| compound | space group | theory | remark | energy of mixing from V and Hf in the Im-3m structure [meV/atom] |
|---|---|---|---|---|
| Hf3V | Fm-3m | PBEsol+SOC | doubtful: it includes the strain energy of another functional's geometry | 91.50 |